We ran r2SCAN+rVV10 on a metal-ferroelectric-metal stack of (111)-oriented Pca2_1 Hf0.5Zr0.5O2 and Ir(111) electrodes at zero bias (6 cation planes thick, ordered alloy, fcc Ir strained to fit the film, abrupt single-domain model, polarization counted from cubic fluorite, with 1 O removed for each outermost cation at its top interface, polarized away from the top interface, at the interface that the polarization points away from) (remark: not checked against measurements) and found that its areal number density of film O to electrode Ir contacts is 2.2 per nm², its shortest O(film)–Ir(electrode) distance is 2.33 Å, its average O(film)–Ir(electrode) contact distance is 2.33 Å, its areal number density of film Hf to electrode Ir contacts is 17.7 per nm², its shortest Hf(film)–Ir(electrode) distance is 2.55 Å and its average Hf(film)–Ir(electrode) contact distance is 3.02 Å.